compound	symmetry	case	theory	result
BaSr₃Ni₄Si₄	I4mm	under 3 GPa pressure	HSEsol+SOC	mean atomic volume 20.2 Å3/atom
HfTaGaC	P-3m1	ε_biax = -0.5% in the (11-20) plane	r2SCAN	theoretical E_gap 0.00 eV